Simulation summary

Calculations on the (100) surface plane of Co2PtSi2 (P4/mbm, tetragonal) (film thickness 13.2 Å) with DFT (PBEsol) (remark: doubtful: a missing or small moment may come from starting with too little spin, or none) yield a DOS within ~0.2 eV of EF of 0.745 states/eV per atom.
Calculations on a (10-11) film of Ta6Mo (about 8 Å thick ({653} on the underlying cubic axes), with V for the outermost Ta) with DFT (PBEsol) yield an average nearest-neighbor distance ⟨dNN⟩ of 2.659 angstrom, an out-of-plane distance between the outermost atoms of 7.083 angstrom and a shortest interatomic distance between a substituted site and the remainder of the film of 2.495 angstrom.
Calculations on the (10-11) surface plane of Mg2Ga (P63/mmc, hexagonal) (film thickness 10.6 Å) with hybrid DFT (HSE06) yield a DOS within ~0.2 eV of EF of 0.349 states/eV per atom.
With PBEsol+DMFT, we obtain for the (110) surface plane of MnAu2Ga (Fm-3m, cubic) (film thickness 6.7 Å) a highest long-lived on-site d-electron moment in the paramagnetic (PM) phase of 3.973 μB and a largest instantaneous d-electron local moment of 4.042 μB.